Calculated properties

Calculations on an O vacancy near the interface of SiO2 on GaN(1-100) (4.5 Å into the amorphous SiO2 from interface 1, at a site bonded to 2 Si) with TASK (remark: one site in one model; not converged with the cell's size; the same calculation in HSE06 missed its lab check) yield an E_t − E_v (+2/0), GaN of 0.71 eV.
With HISS, we obtain for missing O atom near the interface of an Al2O3 film on GaN(0001) (2.7 Å inside the a-Al2O3 layer, measured from interface 1 with the Ga-face (0001) of GaN) (remark: one site in one model; one charge is only metastable; includes a wider rearrangement of the stack; the carrier is trapped on other atoms nearby; a lower structure may be missing; the same calculation in HSE06 missed its lab check) an E_t − E_v (+2/+1), GaN of 4.69 eV.